According to LAK, Ni2AuInBi in P3m1 (remark: doubtful: it includes the strain energy of another functional's geometry) has an E$_f$ of 0.1 eV per atom.

At the DFT (PBE) level, Ge2BiSb3S8 in C222 shows an E$_f$ of -0.2 eV per atom.

At the DFT (PBE) level, GaAlSb$_2$ in P$\bar{4}$m2 shows an E$_f$ of -0.2 eV per atom.

At the PET-MAD-S 1.6 (machine-learned potential) level, In2GaAlSb4 in R3m shows an E$_f$ of -0.2 eV per atom.

According to PBEsol+D3(BJ), CsAgO in I4/mmm (started as I4/mmm) (remark: doubtful: it includes the strain energy of another functional's geometry) has an E$_f$ of -0.8 eV per atom.

According to DFT-LDA, BaSr$_2$Zr$_3$O$_9$ in P$\bar{3}$m1 (remark: doubtful: it includes the strain energy of another functional's geometry) has an E$_f$ of -3.6 eV per atom.

According to PET-OMat-S (machine-learned potential), Ir4PtNi2Al in R-3m has an E$_f$ of -0.1 eV per atom.

At the r2SCAN meta-GGA level, RbCeOSe in Pmm2 shows an E$_f$ of -2.1 eV per atom.

According to r2SCAN meta-GGA, Na$_2$MgCd in P6$_3$/mmc (remark: doubtful: it includes the strain energy of another functional's geometry) has an E$_f$ of 0.0 eV per atom.

At the DFT-LDA level, MnMoB2 in I-4m2 (remark: doubtful: it includes the strain energy of another functional's geometry) shows an E$_f$ of -0.5 eV per atom.

According to SevenNet-l3i5 (machine-learned potential), HfVN2 in P-6m2 has an E$_f$ of -1.3 eV per atom.

At the r²SCAN+rVV10 level, BaCuO$_2$ in Cmmm (remark: doubtful: it includes the strain energy of another functional's geometry) shows an E$_f$ of -1.8 eV per atom.

According to PET-OMat-S (machine-learned potential), CuCrAsBr in R3m has an E$_f$ of 0.0 eV per atom.

At the PW91 level, Sr$_2$Pd$_5$Cd$_5$ in P$\bar{6}$m2 shows an E$_f$ of -0.5 eV per atom.

According to r2SCAN meta-GGA, ReB2 in Pmmn has an E$_f$ of -0.4 eV per atom.

At the r²SCAN+D3(BJ) level, Zr$_5$S$_7$Se$_3$ in P3m1 (remark: doubtful: it includes the strain energy of another functional's geometry) shows an E$_f$ of -1.8 eV per atom.

According to optB88-vdW, Sr2TiSnO6 in P4/mcc has an E$_f$ of -3.0 eV per atom.

At the r2SCAN meta-GGA level, Ti$_6$InAlC$_2$ in P4/mmm shows an E$_f$ of -0.7 eV per atom.

According to DFT (PBEsol), OsAl$_2$ in Immm (remark: doubtful: it includes the strain energy of another functional's geometry) has an E$_f$ of -0.2 eV per atom.

According to DFT-LDA, InAlN$_2$ in R$\bar{3}$m (remark: doubtful: it includes the strain energy of another functional's geometry) has an E$_f$ of -0.7 eV per atom.

According to r2SCAN meta-GGA, Ga$_3$Al$_2$P$_2$Sb$_3$ in Imm2 (remark: doubtful: it includes the strain energy of another functional's geometry) has an E$_f$ of -0.3 eV per atom.

According to PET-OMat-S (machine-learned potential), La$_3$In$_4$Cl in I4/mcm has an E$_f$ of -0.9 eV per atom.

At the PBE+D3(BJ) level, Ca2CdSnF8 in P4mm shows an E$_f$ of -2.9 eV per atom.

According to r2SCAN meta-GGA, Cs$_2$GeSe$_3$ in C2/m has an E$_f$ of -1.1 eV per atom.

According to SevenNet-l3i5 (machine-learned potential), hexagonal Ni$_2$In in P6$_3$/mmc has an E$_f$ of -0.1 eV per atom.

According to DFT (PBEsol), ZrSiO$_4$ in P$\bar{4}$m2 has an E$_f$ of -2.7 eV per atom. In experiments on ZrSiO4 (zircon, I41/amd), the formation enthalpy is -2033.4 kJ/mol (298 K).

According to vdW-DF-cx, LaY$_4$N$_5$ in R$\bar{3}$m (remark: doubtful: it includes the strain energy of another functional's geometry) has an E$_f$ of -1.8 eV per atom.

At the DFT (PBEsol) level, Au$_3$CdSn in P3m1 shows an E$_f$ of -0.1 eV per atom.

According to DFT-LDA, SnCdZn$_4$O$_6$ in Cm (remark: doubtful: it includes the strain energy of another functional's geometry) has an E$_f$ of -1.4 eV per atom.

At the r²SCAN+rVV10 level, Pb$_4$SSe$_3$ in P4/mmm shows an E$_f$ of -0.7 eV per atom.

At the DFT (PBE) level, Zn$_3$Ge$_2$ in P4/mbm shows an E$_f$ of 0.2 eV per atom.

According to PBE+U, V2GeO5 in Cmc21 has an E$_f$ of -2.3 eV per atom.